First-principles data

compound & system & theory & isotropic ¹³C hyperfine coupling constant [MHz] & dipolar part of the ¹³C hyperfine interaction, (A∥ − A$_{iso}$)/2 [MHz] & integrated spin magnetization in the atom's Voronoi volume [electrons] \\
\hline
cubic diamond (C) & substitutional Fe (Fe$_\text{C}$), charge +1, spin 1/2, about D2d symmetry, nucleus: C with 4 C at 1.54 Å, 3.56 Å from the atom with the most spin, mean of 2 alike & HSE06 & 0.41 & 0.55 & 0.000 \\